PBEsol at r2SCAN's lattice gives B on Si's site next to Cl on C's site in 4H-SiC (P63mc) (4H polytype, charge +2, Cs symmetry) a mean distance from B to 3 C neighbours (for the defect's B) of 1.639 Å.